DFT results

The neutral V(Sb) defect (next to 1 Al and 3 Ga) in triclinic ordered In0.2Ga0.6Al0.2Sb [P1, triclinic] (supercell of 30 atoms) was studied in DFT-PBEsol, where its mean outward shift of the defect site's first shell of neighbours equals -0.603 Å and its largest shift of a host atom equals 1.234 Å.